DFT results

Task: estimate the DFT (r2SCAN) result for Al₂S₂Te (I4₁md).
Answer: me* 0.52 m_e

Q: What does hybrid DFT (HSE06) give for Zn₃Zr₂TiN₆ (C2/m)?
A: The me* is 0.60 m_e.

Q: What does DFT (PBEsol) give for Ba2RhVO6 (Fm-3m) (remark: doubtful: the gap is so narrow that the bands may be inverted)?
A: The me* is 0.32 m_e.

Q: What does TASK give for CuAgB₂S₄ (I-4)?
A: The me* is 0.51 m_e.

Q: What does optB88-vdW give for Li2CdPbBr6 (R3)?
A: The me* is 0.71 m_e.

Q: What does r2SCAN+D3(BJ)-ATM give for RbAgZnS₂ (C2/c)?
A: The me* is 0.22 m_e.

Task: estimate the DFT (LDA) result for Ca2ZrO4 (Pbam).
Answer: me* 0.90 m_e

Task: estimate the vdW-DF3-opt2 result for Ba3GaO4F (I4/mcm).
Answer: me* 0.40 m_e

Task: estimate the rMGGAC result for SrLa₂S₂F₄ (I4/mmm).
Answer: me* 0.56 m_e

Q: What does hybrid DFT (HSE06) give for ZnH₂CdO₂Cl₂ (P3m1)?
A: The me* is 0.35 m_e.

Task: estimate the DFT (LDA) result for Ag₂HfSe₃ (Imm2) (remark: doubtful).
Answer: me* 0.26 m_e

Task: estimate the DFT (PBEsol) result for Rb₂BeO₂ (I4/mmm).
Answer: me* 0.43 m_e